Calculated properties

r²SCAN+rVV10 run on triclinic Ge₄Se₃S in P1̄, H(S), atomically ordered alloy finished: shortest H–Ge bond length, q = +1 = 1.80 Å, off-center displacement of H (charge state +1) = 0.94 Å, shortest H–Ge bond length, q = -1 = 1.63 Å, off-center displacement of H (charge state -1) = 1.06 Å